Calculated properties

HSE run on an O vacancy near the interface of orthorhombic HfO2(100) on amorphous Al2O3, 1.3 Å into the amorphous Al2O3 from interface 1, at a site bonded to 3 Al (remark: one site in one model; this method missed its lab check) finished: isotropic 27Al hyperfine parameter at the most spin-polarized atom in charge state +1 = 882.8 MHz
HSE run on V_O defect in the vicinity of the interface between a-Al2O3 and the (11-20) surface of ZnO, z = 3.5 Å into a-Al2O3 (z = 0 at interface 2), bonding neighbors: 3 Al (remark: one site in one model; this method missed its lab check) finished: isotropic 27Al hyperfine parameter at the most spin-polarized atom in charge state +1 = 549.5 MHz
HSE run on an O vacancy with added 2 H near the interface of amorphous Al2O3 on amorphous SiO2, 5.2 Å into the amorphous Al2O3 from interface 1 (remark: one site in one model; the passivant doesn't stay bonded at the defect; this method missed its lab check) finished: isotropic 27Al hyperfine parameter at the most spin-polarized atom in charge state +3 = 499.8 MHz